DFT results

Within HSE06, a substitutionally disordered alloy of GaN0.022Sb0.978 (space group F-43m) is found to have a gaps to the conduction edge at other points (L) of 0.89 eV. Within HSE06, a substitutionally disordered alloy of Y0.375La0.625VO4 (space group I41/amd) is found to have a gaps to the conduction edge at other points (near k = (0, 0, 0.19)) of 4.66 eV.